Calculated properties

CaPtPdIn in F-43m, Hf substituting for Ca, 1 in 8 / r2SCAN+SOC / DOS within ~0.4 eV of EF: 0.444 states/eV per atom
calcium orthogermanate in Fddd, Sb_Ge, 1 in 6 / GW (G0W0 from HSE06) / theoretical max. energy gap near EF: 3.200 eV / theoretical HOMO-LUMO gap: 2.196 eV
In₄AuSb in R3̄m, (112̄0) facet, 6.9 Å film / r2SCAN+SOC / vacuum work function: 4.1 eV
Al₅GaP₆ in R3, V_Ga (q = 0), 48-atom cell / GW (G0W0 from r2SCAN) / theoretical max. energy gap near EF: 1.571 eV / theoretical HOMO-LUMO gap: 0.835 eV
Zr₆SeS₃ in Amm2 / r²SCAN / mean nearest-neighbour (NN) distance of sulfur for a coordination number of 5: 2.649 Å
TiSiC2 in P3m1, (11-20) surface, 9.7 Å film / WC / electron affinity (EA): 3.1 eV
Ag2Sn in C2/m / r²SCAN / DOS within ~0.4 eV of EF: 0.315 states/eV per atom
r-Al₂Ti / HSEsol / DOS within ~0.4 eV of EF: 0.328 states/eV per atom
YLa₂Mg in I4̄m2, (100) facet, 7.4 Å film / r2SCAN+rVV10 / DOS within ~0.2 eV of EF: 1.350 states/eV per atom
chalcopyrite zinc tin arsenide in I4̄2d, Ge_As, 1 in 16 / LDA (remark: doubtful: it includes the strain energy of another functional's geometry) / ΔE_sub: 0.9 eV
Ga₂Ag₃Ca in P6/mmm, Nᵢ (q = 0), 36-atom cell / optB88-vdW / DOS within ~0.4 eV of EF: 0.378 states/eV per atom
Cu₂SiSe₃ in Imm2, V_Se (q = 0) (next to 3 Cu and 1 Si), 30-atom cell, from the pure elements / LDA / formation energy E_f: 1.7 eV
MnP-type platinum silicide, Ga_Si, 25% Ga / GGA-PBEsol / DOS within ~0.4 eV of EF: 0.214 states/eV per atom
SnSi₈C in P1, V_Si (q = 0) (site 8 of 8), 30-atom cell, from the pure elements / SOGGA (remark: doubtful: it includes the strain energy of another functional's geometry) / formation energy E_f: 3.4 eV
C in Fd-3m, Cl substituting for C, 1 in 54 / HSE03 / theoretical max. energy gap near EF: 2.235 eV / theoretical HOMO-LUMO gap: 0.000 eV [experiment: undoped C (diamond, Fd-3m): band gap 5.5 eV (300 K)]
PdPtTiMg in F4̄3m, V_Pt (q = 0), 32-atom cell, from the pure elements / GGA-PBEsol / formation energy E_f: 2.4 eV